First-principles data

r2SCAN+U gives Ti21W2O48 (space group P2/m) a bulk modulus of 208 GPa.